r2SCAN (VASP, relaxed) predicts that the B-doped a-Ti₀.₅₀Si₀.₅₀/Si contact (sample 10, dopant on Si site 1 in plane 5, with 4 Si neighbors) has a ΔE_seg (bulk reference) of -0.344 eV, a shift in the Schottky barrier for electrons of 1.11 eV and a dopant-induced volume change ΔV of -11.6 Å3.